First-principles data

At the transition-state theory on ωB97M-V//r2SCAN+rVV10 level, MoO2Cl2 adsorbed on a full inhibitor layer of acetylacetone (enol) (bound by Hacac + OH* → C5H7O2* + H2O; 3.3 per nm²), less one molecule per cell, on amorphous HfO2 surface with an OH density of 6.7 nm⁻² (supercell area of 1.19 nm²) (remark: not checked against measurements; one patch of a glass that a learned potential made; with estimated vibrations) shows an Arrhenius activation energy for molecular desorption (400 °C) of 1.27 eV, a log10 of the molecular desorption rate constant in s⁻¹ at 250 °C of 5.7, a log10 of the molecular desorption rate constant in s⁻¹ at 400 °C of 8.4 and a log10 of the molecular desorption rate constant in s⁻¹ at 550 °C of 10.1.
At the transition-state theory on rev-vdW-DF2//r2SCAN+rVV10 level, H2 adsorbed on a full inhibitor layer of benzotriazole (bound by benzotriazole + NH2* → C6H4N3* + NH3; 3.4 per nm²) on a-Si3N4 slab terminated by NH2 (4.3 nm⁻²) and NH (4.3 nm⁻²) (supercell area of 1.16 nm²) (remark: r2SCAN+rVV10 missed its lab check on layers' densities and losses; one patch of a glass that a learned potential made; the slab has a lower form) shows an Arrhenius activation energy for molecular desorption (250 °C) of 0.05 eV, a log10 of the molecular desorption rate constant in s⁻¹ at 150 °C of 12.2, a log10 of the molecular desorption rate constant in s⁻¹ at 250 °C of 12.4, a log10 of the molecular desorption rate constant in s⁻¹ at 350 °C of 12.4 and a log10 of the molecular desorption rate constant in s⁻¹ at 450 °C of 12.5.
According to transition-state theory on rev-vdW-DF2//r2SCAN+rVV10, tricarbonyl(trimethylenemethane)ruthenium adsorbed on a full inhibitor layer of butylphosphonic acid (bound by BuPO3H2 + OH* → PC4H10O3* + H2O; 3.4 per nm²), less one molecule per cell, on amorphous SiO2 with 4.1 OH per nm² (1.45 nm² cell) (remark: not checked against measurements; one patch of a glass that a learned potential made; the slab has a lower form; with estimated vibrations) has an Arrhenius activation energy for molecular desorption (250 °C) of 0.49 eV, a log10 of the molecular desorption rate constant in s⁻¹ at 150 °C of 11.7 and a log10 of the molecular desorption rate constant in s⁻¹ at 250 °C of 12.9.
According to transition-state theory on r2SCAN+rVV10, HfCl4 adsorbed on a full inhibitor layer of trichloro(propyl)silane (bound by Si(nPr)Cl3 → SiC3H7Cl* + 2 Cl*; 1.3 per nm²) on bare Ru(0001) slab (supercell area of 1.57 nm²) (remark: not checked against measurements; the inhibitors move aside, over an unknown barrier; with estimated vibrations) has an Arrhenius activation energy for molecular desorption (250 °C) of 2.35 eV, a lg(A/s⁻¹) for desorption of the undissociated molecule, T = 250 °C of 17.6, a log10 of the molecular desorption rate constant in s⁻¹ at 150 °C of -10.4, a log10 of the molecular desorption rate constant in s⁻¹ at 250 °C of -5.0 and a log10 of the molecular desorption rate constant in s⁻¹ at 350 °C of -1.4.
At the transition-state theory on optB88-vdW//r2SCAN+rVV10 level, bis(cyclopentadienyl)dihydridomolybdenum adsorbed on bare Mo(110) slab (supercell area of 1.12 nm²) (remark: not checked against measurements; the adsorbed molecule has a nearly broken bond) shows an Arrhenius activation energy for molecular desorption (250 °C) of 3.14 eV, a log10 of the molecular desorption rate constant in s⁻¹ at 150 °C of -19.2, a log10 of the molecular desorption rate constant in s⁻¹ at 250 °C of -12.0, a log10 of the molecular desorption rate constant in s⁻¹ at 350 °C of -7.1 and a log10 of the molecular desorption rate constant in s⁻¹ at 450 °C of -3.7.
At the transition-state theory on r2SCAN+rVV10 level, bis(ethylbenzene)molybdenum adsorbed on a full inhibitor layer of butylphosphonic acid (bound by BuPO3H2 + OH* → PC4H10O3* + H2O; 5.4 per nm²) on amorphous Al2O3 surface with an OH density of 7.2 nm⁻² (supercell area of 1.11 nm²) (remark: not checked against measurements; crowded by its periodic images; one patch of a glass that a learned potential made; the reference layer relaxed to a lower form; the slab has a lower form; with estimated vibrations) shows an Arrhenius activation energy for molecular desorption (250 °C) of 0.66 eV, a lg(A/s⁻¹) for desorption of the undissociated molecule, T = 250 °C of 18.4, a log10 of the molecular desorption rate constant in s⁻¹ at 150 °C of 10.5, a log10 of the molecular desorption rate constant in s⁻¹ at 250 °C of 12.1 and a log10 of the molecular desorption rate constant in s⁻¹ at 350 °C of 13.1.
According to transition-state theory on optB88-vdW//r2SCAN+rVV10, bis(ethylcyclopentadienyl)ruthenium adsorbed on a full inhibitor layer of trimethoxy(propyl)silane (bound by Si(nPr)(OMe)3 → SiC5H13O2* + CH2O* + ½ H2; 2.0 per nm²), less one molecule per cell, on bare W(110) slab (supercell area of 1.48 nm²) (remark: not checked against measurements; the reference layer relaxed to a lower form; with estimated vibrations) has an Arrhenius activation energy for molecular desorption (250 °C) of 1.93 eV, a log10 of the molecular desorption rate constant in s⁻¹ at 150 °C of -4.3, a log10 of the molecular desorption rate constant in s⁻¹ at 250 °C of 0.1 and a log10 of the molecular desorption rate constant in s⁻¹ at 350 °C of 3.1.
According to transition-state theory on optB88-vdW//r2SCAN+rVV10, tetrakis(dimethylamido)hafnium adsorbed on TiN(111) capped by 1 ML O in the next-layer N positions, with one in three O bearing H (supercell area of 0.93 nm²) (remark: not checked against measurements; a lower, reacted state exists) has an Arrhenius activation energy for molecular desorption (250 °C) of 0.68 eV, a log10 of the molecular desorption rate constant in s⁻¹ at 150 °C of 10.1, a log10 of the molecular desorption rate constant in s⁻¹ at 250 °C of 11.7 and a log10 of the molecular desorption rate constant in s⁻¹ at 350 °C of 12.7.